Calculated properties

trigonal Tl2MnCoCl6 in No. 164
functional: PBE
electronic density of states near the Fermi level (within about 0.2 eV): 0.735 states/eV per atom
spin polarization near E_F: -54.15 %
largest on-site spin moment: 4.346 Bohr magnetons

tetragonal SrCaRu2O6 in No. 123, at 12 GPa
functional: PBEsol
remark: doubtful
electronic density of states near the Fermi level (within about 0.2 eV): 0.495 states/eV per atom
largest on-site spin moment: 0.814 Bohr magnetons